Simulation summary

Q: What does TPSS give for NbW in Cmmm (remark: doubtful: it includes the strain energy of another functional's geometry)?
A: The enthalpy of formation is -0.02 eV atom⁻¹.

Task: estimate the rSCAN result for rhombohedral lead ruthenium tin oxide PbRu2SnO6 in R3, no. 146 (remark: doubtful: it includes the strain energy of another functional's geometry).
Answer: enthalpy of formation -1.12 eV atom⁻¹